DFT results

According to GGA-PBEsol, Ba-doped polar orthorhombic Hf<sub>0.5</sub>Zr<sub>0.5</sub>O<sub>2</sub> (Pca2₁) with Ba on 3.12% of cation sites and charge-compensating vacancies on 1.56% of O sites (Zr<sub>16</sub>Hf<sub>15</sub>BaO<sub>63</sub> SQS (one configuration), (111) film strained biaxially by +2%, collective polarization reversal, anions crossing the cation planes, Pbcm-mediated) (remark: not checked against measurements) has an energy barrier to polarisation reversal, ΔE<sub>b</sub> of 154.4 meV per formula unit, an E<sub>reversed</sub> − E<sub>initial</sub> (dopants fixed in place) of 2.3 meV per formula unit and a ferroelectric polarization P<sub>s</sub> along c, half of the total reversal 2P_s of 67.9 μC/cm².

According to r²SCAN, In-substituted wurtzite GaN (8.33% cation-site substitution) ((0001) epitaxial film, biaxial strain of +2%, alloy modelled by one Ga<sub>44</sub>In<sub>4</sub>N<sub>48</sub> SQS, spatially uniform P reversal passing through hexagonal BN-like layers) (remark: not checked against measurements) has an energy barrier to polarisation reversal, ΔE<sub>b</sub> of 469.8 meV per formula unit, an E<sub>reversed</sub> − E<sub>initial</sub> (dopants fixed in place) of 0.0 meV per formula unit and a ferroelectric polarization P<sub>s</sub> along c, half of the total reversal 2P_s of 123.5 μC/cm².

According to HSE06 on r2SCAN+rVV10 geometries, lanthanum- and scandium-doped Pca2_1 ZrO<sub>2</sub> with the two dopants on 3.12% and 3.12% of the cation sites respectively and 1.56% of the O sites vacant for charge compensation (stress-free, single Zr<sub>30</sub>LaScO<sub>63</sub> special quasirandom structure, collective polarization reversal through the Pbcm intermediate with oxygen crossing the cation planes) (remark: not checked against measurements) has an energy barrier to polarisation reversal, ΔE<sub>b</sub> of 154.6 meV per formula unit.

According to r²SCAN, La-doped polar orthorhombic HfO<sub>2</sub> (Pca2₁) with La on 6.25% of cation sites and charge-compensating vacancies on 1.56% of O sites (ε = -3% (biaxial), (001) film, Hf<sub>30</sub>La<sub>2</sub>O<sub>63</sub> SQS supercell, uniform P reversal, spacer and polar layers trading places) (remark: not checked against measurements) has an energy barrier to polarisation reversal, ΔE<sub>b</sub> of 87.8 meV per formula unit, an E<sub>reversed</sub> − E<sub>initial</sub> (dopants fixed in place) of 46.0 meV per formula unit and a ferroelectric polarization P<sub>s</sub> along c, half of the total reversal 2P_s of 57.4 μC/cm².

According to r²SCAN, (Zn, Si)-codoped w-AlN with Zn on 16.7% and Si on 16.7% of cation sites ((0001) film, -1% biaxial strain, one Al<sub>32</sub>Zn<sub>8</sub>Si<sub>8</sub>N<sub>48</sub> SQS, lowest-barrier unconstrained switching path found, 48 f.u.) (remark: not checked against measurements) has an energy barrier to polarisation reversal, ΔE<sub>b</sub> of 90.7 meV per formula unit.

According to GGA-PBEsol, the polar Pca2₁ phase of Hf<sub>0.5</sub>Zr<sub>0.5</sub>O<sub>2</sub> with 3.12 cat.% Ba and 3.12 cat.% W (zero stress, one Hf<sub>15</sub>Zr<sub>15</sub>BaWO<sub>64</sub> SQS supercell, best unconstrained minimum-energy path found for switching 32 f.u.) (remark: not checked against measurements) has an energy barrier to polarisation reversal, ΔE<sub>b</sub> of 30.0 meV per formula unit.

At the r2SCAN+rVV10 level, polar orthorhombic Hf<sub>0.5</sub>Zr<sub>0.5</sub>O<sub>2</sub> (space group Pca2_1) with 6.25% of the cations replaced by Sc and 3.12% of the anions replaced by Cl (zero stress, single Hf<sub>15</sub>Zr<sub>15</sub>Sc<sub>2</sub>O<sub>62</sub>Cl<sub>2</sub> SQS, homogeneous polarization switching via the tetragonal phase) (remark: not checked against measurements; the tetragonal structure is distorted) shows an energy barrier to polarisation reversal, ΔE<sub>b</sub> of 86.6 meV per formula unit, an E<sub>reversed</sub> − E<sub>initial</sub> (dopants fixed in place) of 21.7 meV per formula unit and a ferroelectric polarization P<sub>s</sub> along c, half of the total reversal 2P_s of 51.8 μC/cm².

According to GGA-PBEsol, Lu-doped polar orthorhombic HfO<sub>2</sub> (Pca2₁) with Lu on 6.25% of cation sites and charge-compensating vacancies on 1.56% of O sites (Hf<sub>30</sub>Lu<sub>2</sub>O<sub>63</sub> SQS (one configuration), (111) film strained biaxially by +2%, collective polarization reversal, anions crossing the cation planes, Pbcm-mediated) (remark: not checked against measurements) has an energy barrier to polarisation reversal, ΔE<sub>b</sub> of 177.9 meV per formula unit, an E<sub>reversed</sub> − E<sub>initial</sub> (dopants fixed in place) of -3.6 meV per formula unit and a ferroelectric polarization P<sub>s</sub> along c, half of the total reversal 2P_s of 69.9 μC/cm².

At the r²SCAN level, polar orthorhombic (Pca21) ZrO2 with Ge on 3.12% of the cation sites and Sn on 3.12% of the cation sites (stress-free, one quasi-random Zr30GeSnO64 cell, lowest unconstrained path found for polarization reversal in 32 formula units) (remark: not checked against measurements) shows an energy barrier to polarisation reversal, ΔE<sub>b</sub> of 12.7 meV per formula unit.

At the GGA-PBEsol level, wurtzite Al<sub>0.75</sub>Sc<sub>0.25</sub>N doped with Si (6.25% of cation sites), charge-compensated by cation vacancies (2.08% of cation sites) ((0001) film, +1% biaxial strain, one Al<sub>32</sub>Sc<sub>12</sub>Si<sub>3</sub>N<sub>48</sub> SQS, lowest-barrier unconstrained switching path found, 48 f.u.) (remark: not checked against measurements) shows an energy barrier to polarisation reversal, ΔE<sub>b</sub> of 59.9 meV per formula unit.

At the r2SCAN+rVV10 level, ZrO<sub>2</sub> (polar orthorhombic, Pca2_1) with Mg on 3.12% of cation sites and O-site vacancies of which 1.56% of O sites are compensating and 1.56% uncompensated (zero stress, single Zr<sub>31</sub>MgO<sub>62</sub> SQS, homogeneous polarization switching via the tetragonal phase) (remark: not checked against measurements) shows an energy barrier to polarisation reversal, ΔE<sub>b</sub> of 38.4 meV per formula unit, an E<sub>reversed</sub> − E<sub>initial</sub> (dopants fixed in place) of 16.5 meV per formula unit and a ferroelectric polarization P<sub>s</sub> along c, half of the total reversal 2P_s of 49.4 μC/cm².

At the LDA level, wurtzite AlN with Mg on 8.33% of the cation sites and Ti on 8.33% of the cation sites ((0001) film at -2% biaxial strain, one quasi-random Al40Mg4Ti4N48 cell, uniform polarization reversal through the layered hexagonal structure) (remark: not checked against measurements) shows an energy barrier to polarisation reversal, ΔE<sub>b</sub> of 446.1 meV per formula unit, an E<sub>reversed</sub> − E<sub>initial</sub> (dopants fixed in place) of 5.6 meV per formula unit and a ferroelectric polarization P<sub>s</sub> along c, half of the total reversal 2P_s of 140.7 μC/cm².

According to GGA-PBEsol, (Li, Ta)-codoped w-GaN with Li on 4.17% and Ta on 4.17% of cation sites (fully relaxed, one Ga<sub>44</sub>Li<sub>2</sub>Ta<sub>2</sub>N<sub>48</sub> SQS, uniform switching through the layered hexagonal (P6_3/mmc) structure) (remark: not checked against measurements) has an energy barrier to polarisation reversal, ΔE<sub>b</sub> of 365.0 meV per formula unit, an E<sub>reversed</sub> − E<sub>initial</sub> (dopants fixed in place) of 2.8 meV per formula unit and a ferroelectric polarization P<sub>s</sub> along c, half of the total reversal 2P_s of 131.8 μC/cm².

At the GGA-PBEsol level, polar orthorhombic (Pca21) ZrO2 ((011) film at +1% biaxial strain, uniform polarization reversal through the tetragonal structure) (remark: not checked against measurements) shows an energy barrier to polarisation reversal, ΔE<sub>b</sub> of 45.0 meV per formula unit and a ferroelectric polarization P<sub>s</sub> along c, half of the total reversal 2P_s of 51.9 μC/cm².

At the r²SCAN level, wurtzite Al<sub>0.67</sub>Sc<sub>0.33</sub>N with 2.08% Zn on the cation sublattice and 2.08% O on the anion sublattice (zero stress, one Al<sub>31</sub>Sc<sub>16</sub>ZnN<sub>47</sub>O SQS supercell, best unconstrained minimum-energy path found for switching 48 f.u.) (remark: not checked against measurements) shows an energy barrier to polarisation reversal, ΔE<sub>b</sub> of 59.2 meV per formula unit.

At the r2SCAN+rVV10 level, polar orthorhombic (Pca21) ZrO2 with Y on 9.38% of the cation sites and V on 9.38% of the cation sites (stress-free, one quasi-random Zr26Y3V3O64 cell, uniform polarization reversal through the tetragonal structure) (remark: not checked against measurements; the polar phase is strongly distorted) shows an energy barrier to polarisation reversal, ΔE<sub>b</sub> of 19.6 meV per formula unit, an E<sub>reversed</sub> − E<sub>initial</sub> (dopants fixed in place) of 10.2 meV per formula unit and a ferroelectric polarization P<sub>s</sub> along c, half of the total reversal 2P_s of 37.0 μC/cm².

According to LDA, wurtzite Zn<sub>0.67</sub>Mg<sub>0.33</sub>O with Li on 4.17% of the cation sites and compensating vacancies on 2.08% of the O sites (fully relaxed, one Zn<sub>30</sub>Mg<sub>16</sub>Li<sub>2</sub>O<sub>47</sub> SQS, uniform switching through the layered hexagonal (P6_3/mmc) structure) (remark: not checked against measurements) has an energy barrier to polarisation reversal, ΔE<sub>b</sub> of 41.5 meV per formula unit, an E<sub>reversed</sub> − E<sub>initial</sub> (dopants fixed in place) of 4.6 meV per formula unit and a ferroelectric polarization P<sub>s</sub> along c, half of the total reversal 2P_s of 80.5 μC/cm².

According to r²SCAN, (Li, Si)-codoped w-GaN with Li on 4.17% and Si on 8.33% of cation sites (fully relaxed, one Ga<sub>42</sub>Si<sub>4</sub>Li<sub>2</sub>N<sub>48</sub> SQS, uniform switching through the layered hexagonal (P6_3/mmc) structure) (remark: not checked against measurements) has an energy barrier to polarisation reversal, ΔE<sub>b</sub> of 474.2 meV per formula unit, an E<sub>reversed</sub> − E<sub>initial</sub> (dopants fixed in place) of -2.3 meV per formula unit and a ferroelectric polarization P<sub>s</sub> along c, half of the total reversal 2P_s of 134.9 μC/cm².

At the r²SCAN level, (Mg, Hf)-codoped w-GaN with Mg on 16.7% and Hf on 16.7% of cation sites ((0001) epitaxial film, biaxial strain of -2%, alloy modelled by one Ga<sub>32</sub>Mg<sub>8</sub>Hf<sub>8</sub>N<sub>48</sub> SQS, spatially uniform P reversal passing through hexagonal BN-like layers) (remark: not checked against measurements) shows an energy barrier to polarisation reversal, ΔE<sub>b</sub> of 455.9 meV per formula unit, an E<sub>reversed</sub> − E<sub>initial</sub> (dopants fixed in place) of -1.1 meV per formula unit and a ferroelectric polarization P<sub>s</sub> along c, half of the total reversal 2P_s of 129.8 μC/cm².

According to GGA-PBEsol, Sc-doped polar orthorhombic HfO<sub>2</sub> (Pca2₁) with Sc on 12.5% of cation sites and charge-compensating vacancies on 3.12% of O sites (Hf<sub>28</sub>Sc<sub>4</sub>O<sub>62</sub> SQS (one configuration), (001) film strained biaxially by 0%, collective polarization reversal, anions crossing the cation planes, Pbcm-mediated) (remark: not checked against measurements) has an energy barrier to polarisation reversal, ΔE<sub>b</sub> of 154.8 meV per formula unit, an E<sub>reversed</sub> − E<sub>initial</sub> (dopants fixed in place) of 6.9 meV per formula unit and a ferroelectric polarization P<sub>s</sub> along c, half of the total reversal 2P_s of 69.8 μC/cm².

According to GGA-PBEsol, La-doped polar orthorhombic ZrO<sub>2</sub> (Pca2₁) with La on 6.25% of cation sites and charge-compensating vacancies on 1.56% of O sites (Zr<sub>30</sub>La<sub>2</sub>O<sub>63</sub> SQS (one configuration), (001) film strained biaxially by +3%, collective polarization reversal, anions crossing the cation planes, Pbcm-mediated) (remark: not checked against measurements) has an energy barrier to polarisation reversal, ΔE<sub>b</sub> of 142.9 meV per formula unit, an E<sub>reversed</sub> − E<sub>initial</sub> (dopants fixed in place) of 6.6 meV per formula unit and a ferroelectric polarization P<sub>s</sub> along c, half of the total reversal 2P_s of 72.1 μC/cm².

According to HSE06 on r2SCAN+rVV10 geometries, polar orthorhombic Hf<sub>0.5</sub>Zr<sub>0.5</sub>O<sub>2</sub> (S.G. 29, Pca21), 1.56% O site vacancies, uncompensated (Hf<sub>16</sub>Zr<sub>16</sub>O<sub>63</sub> SQS (one configuration), (001) film strained biaxially by +2%, collective polarization reversal, anions crossing the cation planes, Pbcm-mediated) (remark: not checked against measurements) has an energy barrier to polarisation reversal, ΔE<sub>b</sub> of 179.6 meV per formula unit.

At the r2SCAN+rVV10 level, AlN:As (wurtzite, 2.08% of anion sites substituted) (stress-free Al<sub>48</sub>N<sub>47</sub>As supercell, coherent polarization reversal via the layered hexagonal structure) (remark: not checked against measurements) shows an energy barrier to polarisation reversal, ΔE<sub>b</sub> of 249.8 meV per formula unit, an E<sub>reversed</sub> − E<sub>initial</sub> (dopants fixed in place) of 0.0 meV per formula unit and a ferroelectric polarization P<sub>s</sub> along c, half of the total reversal 2P_s of 133.1 μC/cm².

At the LDA level, wurtzite AlN with Zn on 8.33% of the cation sites and Hf on 8.33% of the cation sites ((0001) film at +2% biaxial strain, one quasi-random Al40Zn4Hf4N48 cell, lowest unconstrained path found for polarization reversal in 48 formula units) (remark: not checked against measurements) shows an energy barrier to polarisation reversal, ΔE<sub>b</sub> of 70.6 meV per formula unit.

At the HSE06 on r2SCAN+rVV10 geometries level, wurtzite AlN with Li on 8.33% of the cation sites and V on 8.33% of the cation sites (stress-free, one quasi-random Al40Li4V4N48 cell, uniform polarization reversal through the layered hexagonal structure) (remark: not checked against measurements; a structure wasn't relaxed in its final electronic state; a structure has almost no gap, so the k-mesh may be too coarse) shows an energy barrier to polarisation reversal, ΔE<sub>b</sub> of 86.9 meV per formula unit.

At the HSE06 on r2SCAN+rVV10 geometries level, (Ca, Ti)-codoped w-AlN with Ca on 16.7% and Ti on 16.7% of cation sites ((0001) epitaxial film, biaxial strain of 0%, alloy modelled by one Al<sub>32</sub>Ca<sub>8</sub>Ti<sub>8</sub>N<sub>48</sub> SQS, spatially uniform P reversal passing through hexagonal BN-like layers) (remark: not checked against measurements) shows an energy barrier to polarisation reversal, ΔE<sub>b</sub> of 337.0 meV per formula unit.

At the GGA-PBEsol level, Hf<sub>0.75</sub>Zr<sub>0.25</sub>O<sub>2</sub> (Pca2₁) doped with Ti at 6.25% of the cation sublattice (fully relaxed at zero stress, one Hf<sub>23</sub>Zr<sub>7</sub>Ti<sub>2</sub>O<sub>64</sub> special quasirandom structure, uniform switching path that exchanges the polar and spacer layers) (remark: not checked against measurements; another path to the same state is lower) shows an energy barrier to polarisation reversal, ΔE<sub>b</sub> of 72.2 meV per formula unit.

At the LDA level, Ba-doped polar orthorhombic Hf<sub>0.25</sub>Zr<sub>0.75</sub>O<sub>2</sub> (Pca2₁) with Ba on 3.12% of cation sites and charge-compensating vacancies on 1.56% of O sites (fully relaxed at zero stress, one Zr<sub>24</sub>Hf<sub>7</sub>BaO<sub>63</sub> special quasirandom structure, uniform switching path that exchanges the polar and spacer layers) (remark: not checked against measurements) shows an energy barrier to polarisation reversal, ΔE<sub>b</sub> of 56.1 meV per formula unit, an E<sub>reversed</sub> − E<sub>initial</sub> (dopants fixed in place) of 28.9 meV per formula unit and a ferroelectric polarization P<sub>s</sub> along c, half of the total reversal 2P_s of 51.4 μC/cm².

According to r2SCAN+rVV10, Sr-doped polar orthorhombic Hf<sub>0.75</sub>Zr<sub>0.25</sub>O<sub>2</sub> (Pca2₁) with Sr on 3.12% of cation sites and charge-compensating vacancies on 1.56% of O sites (zero stress, one Hf<sub>23</sub>Zr<sub>8</sub>SrO<sub>63</sub> SQS supercell, best unconstrained minimum-energy path found for switching 32 f.u.) (remark: not checked against measurements) has an energy barrier to polarisation reversal, ΔE<sub>b</sub> of 51.6 meV per formula unit.

According to HSE06 on r2SCAN+rVV10 geometries, wurtzite AlN with Mg on 16.7% of the cation sites and Si on 16.7% of the cation sites ((0001) film at 0% biaxial strain, one quasi-random Al32Mg8Si8N48 cell, lowest unconstrained path found for polarization reversal in 48 formula units) (remark: not checked against measurements) has an energy barrier to polarisation reversal, ΔE<sub>b</sub> of 85.5 meV per formula unit.

According to GGA-PBEsol, the polar Pca2₁ phase of HfO<sub>2</sub> with 6.25 cat.% La and 6.25 cat.% Ta (ε = +2% (biaxial), (001) film, Hf<sub>28</sub>La<sub>2</sub>Ta<sub>2</sub>O<sub>64</sub> SQS supercell, uniform P reversal, spacer and polar layers trading places) (remark: not checked against measurements) has an energy barrier to polarisation reversal, ΔE<sub>b</sub> of 10.4 meV per formula unit, an E<sub>reversed</sub> − E<sub>initial</sub> (dopants fixed in place) of -3.9 meV per formula unit and a ferroelectric polarization P<sub>s</sub> along c, half of the total reversal 2P_s of 44.1 μC/cm².

At the r²SCAN level, Be-doped polar orthorhombic ZrO<sub>2</sub> (Pca2₁) with Be on 3.12% of cation sites and charge-compensating vacancies on 1.56% of O sites (Zr<sub>31</sub>BeO<sub>63</sub> SQS (one configuration), (111) film strained biaxially by 0%, collective polarization reversal, anions crossing the cation planes, Pbcm-mediated) (remark: not checked against measurements) shows an energy barrier to polarisation reversal, ΔE<sub>b</sub> of 156.3 meV per formula unit, an E<sub>reversed</sub> − E<sub>initial</sub> (dopants fixed in place) of 14.2 meV per formula unit and a ferroelectric polarization P<sub>s</sub> along c, half of the total reversal 2P_s of 71.8 μC/cm².